Calculated properties

crystal & system & theory & remark & initial-state part of the Sb 3d5/2 shift (relative to Sb bonded to 3 O in gaseous Sb(OEt)3) [eV] \\
\hline
hydroxylated α-cristobalite SiO$_2$(101) (single silanols, 4.9 OH/nm²) & Sb atom (in C5H14OSbSiTe; bonded to O and Te, and to O of the surface) of the adsorbed product of the step O-Sb(OEt)2* + Te(SiMe3)2 → O-Sb(OEt)(Te(SiMe3))* + SiMe3(OEt) (earlier: Sb(OEt)3 binds at O-H and loses OEt as EtOH), coverage 0.61 × 10¹⁴ cm⁻² & r2SCAN ΔSCF on r2SCAN+rVV10 geometries & not checked against measurements; the product may have lower forms & 0.96 \\